First-principles data

GaCuOS in R-3m was studied in DFT-PBEsol (remark: without LO-TO splitting), where its highest optical phonon frequency at Γ equals 529 cm^-1.

Within HSE03, scandium palladium copper germanide (ScPdCuGe₂) in I4̄m2 (remark: without LO-TO splitting) is found to have a highest optical phonon frequency at Γ of 303 cm^-1.

Ta5Ru in C2/m (+3% uniaxial strain along [010]) was studied in DFT-r2SCAN (remark: without LO-TO splitting), where its highest optical phonon frequency at Γ equals 205 cm^-1.

Within PET-MAD-S 1.6 (machine-learned potential), cesium tantalum arsenide (CsTaAs₂) in I4̄2d (remark: doubtful: it relaxed to a cell whose proportions differ from the given one's by over 8%; without LO-TO splitting) is found to have a highest optical phonon frequency at Γ of 334 cm^-1.

Within DFT (LDA), platinum tin oxide (PtSnO) in P3m1 (remark: without LO-TO splitting) is found to have a highest optical phonon frequency at Γ of 367 cm^-1.

PdIn2 in I4/mcm (+1.6% biaxial strain in the (100) plane) was studied in DFT-PBEsol (remark: without LO-TO splitting), where its highest optical phonon frequency at Γ equals 196 cm^-1.

Within DFT-r2SCAN, MgZnGeS₄ in I4̄ (-2.4% uniaxial strain parallel to [110]) (remark: without LO-TO splitting) is found to have a highest optical phonon frequency at Γ of 393 cm^-1.

Within DFT-PBEsol, mercury zinc sulfide (HgZn₅S₆) in C222 (remark: without LO-TO splitting) is found to have a highest optical phonon frequency at Γ of 330 cm^-1.

TaPO₅ in P4/nmm (at 20 GPa) was studied in DFT-r2SCAN (remark: without LO-TO splitting), where its highest optical phonon frequency at Γ equals 1294 cm^-1.

Within MACE-MPA-0 (machine-learned potential), ordered Zr₀.₂₅Ti₀.₇₅Si in Cm (remark: without LO-TO splitting) is found to have a highest optical phonon frequency at Γ of 420 cm^-1.

Hg₂Zn₄S₅Se in R3m (+2% equibiaxial strain in (0001)) was studied in PET-OMat-S (machine-learned potential) (remark: without LO-TO splitting), where its highest optical phonon frequency at Γ equals 312 cm^-1.

Within DFT-HSE06, chromium monogermanide (CrGe) in P2₁3 (remark: doubtful; without LO-TO splitting) is found to have a highest optical phonon frequency at Γ of 232 cm^-1.

Sn7Se2Te5 in C2/m (+4.5% shear strain between [100] and [010]) was studied in DFT-r2SCAN (remark: doubtful: differences from other cells or methods may come from unequal k-meshes, smearings or other settings; without LO-TO splitting), where its highest optical phonon frequency at Γ equals 131 cm^-1.

Within DFT-r2SCAN, potassium lithium tin telluride (K₂Li₂SnTe₄) in Fmm2 (+1.2% equibiaxial strain in (001)) (remark: without LO-TO splitting) is found to have a highest optical phonon frequency at Γ of 350 cm^-1.

Within DFT-PBEsol, hafnium niobium molybdenum nitride (HfNbMo₂N₄) in P2/m (remark: without LO-TO splitting) is found to have a highest optical phonon frequency at Γ of 611 cm^-1.

Within DFT-PBEsol, strontium ruthenium gallium nitride (Sr₂RuGaN) in P4/mmm (remark: without LO-TO splitting) is found to have a highest optical phonon frequency at Γ of 692 cm^-1.